Calculated properties

r²SCAN+U run on Tl3Pu2Br8 (C2/m) finished: ⟨V_Bader⟩(Tl) = 33.3 Å3, ⟨V_Bader⟩(Pu) = 23.8 Å3, ⟨V_Bader⟩(Br) = 41.6 Å3
r²SCAN+rVV10 shifted to the HSE06 gap run on Li2Mg(SeO3)2 (P-3) finished: ordinary refractive index at 589 nm = 1.81, RI at 589 nm (along c) = 1.67
r²SCAN+rVV10 run on spinel Yb2CdSe4 finished: normalized volume derivative of the magnetic moment, (V/M)(dM/dV) = -0.25, incompressibility K = 57.6 GPa
r²SCAN run on Ba3Ag2Si2 (C2/m) finished: volume = 31.5 Å³ per atom
r²SCAN + spin-orbit coupling run on CoTaO4 (P2/c) finished: hole-band spin splitting = 0.00 meV, valence-band spin-splitting coefficient α = 0.00 eV Å, conduction-band spin splitting = 0.00 meV, conduction band spin splitting parameter αc = 0.00 eV Å
r²SCAN+rVV10 run on Cs3Tl3CdBr8 (R-3m) finished: energy spacing of the two uppermost valence bands = 0.00 eV
r²SCAN run on Ti2WRh (P4/mmm) finished: volume = 15.3 Å³ per atom
r²SCAN shifted to the HSE06 gap run on PTO (PbTiO3) (P21/m) finished: 589 nm index of refraction with vibration direction nearly normal to (001) = 2.24, refractive index at 589 nm for light polarized along b = 2.26, principal refractive index at 589 nm (7° from a) = 2.37; vs measured: PbTiO3 (tetragonal, P4mm): refractive index = 2.5715 (in the basal plane, 293 K)
r²SCAN run on Sc4Ta2In3C3 (C2/c) finished: N(EF) including spin-orbit coupling = 0.48 per eV per atom
HSE06 run on AlTa(PO4)2(SO4) (Cc) finished: calculated band gap = 5.16 eV
r²SCAN run on Ti12IrIn3 (P4/mmm) finished: titanium 3d density of states at the Fermi energy per eV per titanium atom = 0.86, iridium 5d density of states at the Fermi energy per eV per iridium atom = 0.25, indium 5s density of states at the Fermi energy per eV per indium atom = 0.014, indium 5p density of states at the Fermi energy per eV per indium atom = 0.17
r²SCAN run on Mg2Ni3Ga2 (R-3m) finished: nickel 3d density of states at the Fermi energy per eV per nickel atom = 0.41, gallium 4s density of states at the Fermi energy per eV per gallium atom = 0.044, gallium 4p density of states at the Fermi energy per eV per gallium atom = 0.34
r²SCAN+rVV10 run on C28H34N4 (P-1) finished: electron DOS effective mass = 5.8 mₑ, conduction-band effective DOS at 300 K = 3.5e+20 per cm³, energy offset of the second conduction band from the first = 0.03 eV, hole effective mass = 32 mₑ, hole density-of-states effective mass = 12 mₑ, Nv at 300 K = 9.9e+20 per cm³
r²SCAN+rVV10 run on In2Bi3 (P1) finished: nearest-neighbour In–Bi distance = 3.03 Å
r²SCAN run on La3Pd2Cu3 (Cmcm) finished: volume-normalized absorption cross section of a small nanosphere in water (400–700 nm) = 21 μm²/μm³, volume-normalized absorption cross section of a small nanosphere in water (700–1350 nm) = 5.6 μm²/μm³
r²SCAN+rVV10 run on C19H15BINO2 (P-1) finished: number of electrons in occupied 2p states per C atom = 2.8, band center ε_2p − E_VBM of occupied C states = -4.81 eV, number of electrons in occupied 1s states per H atom = 0.7, band center ε_1s − E_VBM of occupied H states = -6.03 eV, number of electrons in occupied 2p states per B atom = 1.3, band center ε_2p − E_VBM of occupied B states = -5.07 eV